Simulation summary

CrB-type MnB(100) surface, film thickness 8.7 Å / SOGGA / magnetization M 1.1 μB/atom
BaEu2NiO5(100) surface (Immm, no. 71), film thickness 7.5 Å / PBEsol / magnetization M 1.4 μB/atom
VSe2 (P-6m2), sheet, 2 layers / r²SCAN+D3(BJ) / magnetization M 0.3 μB/atom
UPAs(100) surface (P4/nmm, no. 129), film thickness 3.8 Å / HSE06 (remark: doubtful: a missing or small moment may come from starting with too little spin, or none) / magnetization M 0.0 μB/atom
ZnVO3(001) surface (P-1, no. 2), film thickness 19.9 Å / r²SCAN / magnetization M 0.2 μB/atom
Fe2Co3, thin (0001)-oriented layer, ~8 Å thick ({111} of the parent cubic lattice), outermost Co replaced by Mn / HSE06 / magnetization M 2.8 μB/atom
CrNi2Rh (P4/mmm, no. 123) / r²SCAN+rVV10 (remark: doubtful) / magnetization M 0.3 μB/atom
CaFeIrP2(100) surface (I-4m2, no. 119), film thickness 3.9 Å / HSE06 (remark: doubtful: the cells may differ in a second way, such as a distortion that only some of them made, so their differences needn't come from the stated change) / magnetization M 0.6 μB/atom
Mn8N(111) surface (Fm-3m, no. 225), film thickness 8.2 Å / HSE06 (remark: doubtful: the run may have ended in a false, metastable or unconverged electronic or spin state) / magnetization M 3.0 μB/atom
KLiRhF6(11-20) surface (P312, no. 149), film thickness 10.5 Å / r²SCAN+D3(BJ) / magnetization M 0.1 μB/atom
Co2ZnAl3 (P4/mmm), (101) surface, 10.9 Å film / PBEsol / magnetization M 0.1 μB/atom
RbMnBr3 (P63/mmc, no. 194) / r²SCAN (remark: not the ground state) / magnetization M 1.0 μB/atom